{"compound": "amorphous InGaZnO4 quenched at 3 K/ps", "system": "Ga atom (neighbours O at 1.84, 1.85, 1.85 and 1.88 Å; nearest metal Zn at 2.92 Å; 2.62 Å from the defect) at interstitial H (charge 0; as H on metal; nearest metals Zn at 1.7 Å, Ga at 2.1 Å, Ga at 2.6 Å, In at 2.9 Å and In at 3.3 Å)", "method": "DFT-r2SCAN", "remark": "a learned potential made the glass; the structure isn't a minimum in HSE06; this method's Ga and In couplings were 30 to 70% too small in two measured radicals; the isotropic part lacks core polarization; this form is never the stable one in HSE06", "isotropic ⁶⁹Ga hyperfine coupling [MHz]": -30.2, "principal ⁶⁹Ga hyperfine value (smallest in size) [MHz]": -29.3, "principal ⁶⁹Ga hyperfine value (middle in size) [MHz]": -30.5, "principal ⁶⁹Ga hyperfine value (largest in size) [MHz]": -30.7}
{"compound": "interstitial H at the interface between SiO2 and Si0.75Ge0.25(001) strained to the Si lattice", "system": "0.9 Å from interface 2 inside Si0.75Ge0.25, charge-dependent bonding: 2 Si at +1, 1 Si at -1", "method": "DFT-HSE06", "remark": "one site in one model; this method missed its lab check", "isotropic Si-29 hyperfine coupling of the atom with the most spin (charge state 0) [MHz]": -121.9}
{"compound": "gas-phase reaction WO2Br → WO2 + Br", "method": "a collision-limit estimate on ωB97M-V//PBE0-D3(BJ) with Lindemann falloff", "remark": "not checked against measurements; spin-contaminated", "log10 of an upper bound on the rate constant in s⁻¹ (300 °C, in 100 Pa of N2)": -22.9}
{"compound": "process TiH3Cl(g) + e⁻ → TiH2Cl(g) + H⁺(g) + 2e⁻", "method": "CCSD(T)//ωB97X-D3(BJ)", "remark": "not checked against measurements", "thermochemical threshold energy at 0 K [eV]": 15.97}
{"compound": "interstitial carbon near the interfaces of SiO2 on the polar basal faces of 4H-SiC", "system": "6.1 Å into the 4H-SiC from interface 2, the C face, (000-1), of 4H-SiC against SiO2, bonded to 1 C + 2 Si at charge +2, bonded to 4 Si at charge -2", "method": "DFT-HSE06", "remark": "one site in one model; a lower state of another sort isn't counted; the defect moves or rebonds away from this site; this method missed its lab check", "transition level above valence band of 4H-SiC (0/-1) [eV]": 2.60, "transition level below conduction band of 4H-SiC (0/-1) [eV]": 0.54, "transition level above valence band of amorphous SiO2 (0/-1) [eV]": 5.04, "transition level below conduction band of amorphous SiO2 (0/-1) [eV]": 2.43, "transition level above valence band of 4H-SiC (-1/-2) [eV]": 2.69, "transition level below conduction band of 4H-SiC (-1/-2) [eV]": 0.44}
{"compound": "amorphous In-Ga-Zn-O (In:Ga:Zn = 5:1:3)", "system": "Zn atom (bonded to 4 O; 2.39 Å from the defect) at interstitial H (charge +1; as a hydroxyl; nearest metals Zn at 2.4 Å, In at 2.6 Å, Ga at 2.6 Å, In at 2.8 Å and In at 3.1 Å)", "method": "LAK on r2SCAN geometries", "remark": "such values missed their lab check; a learned potential made the glass; the sign means little, as η is near 1", "quadrupole coupling C_Q of ⁶⁷Zn [MHz]": 25.6}
{"compound": "β-Si3N4(0001) surface terminated with 6.0 OH nm⁻² and 6.0 NH nm⁻²", "system": "reaction O-H* + HfCpCl3 → O-Hf(C5H5)Cl2* + HCl (HfCpCl3 = trichloro(cyclopentadienyl)hafnium), A = 1.50 nm² per cell", "method": "optB88-vdW//r2SCAN+rVV10", "remark": "not checked against measurements; the slab has a lower form", "reaction energy (from the separated reactants to the separated products) [eV]": -0.38}
{"compound": "substitutional Au on the Te site in freestanding 2H-MoTe2 monolayer", "method": "rev-vdW-DF2", "remark": "not checked against measurements", "formation energy when neutral (from fcc Au and solid Te) [eV]": 2.25}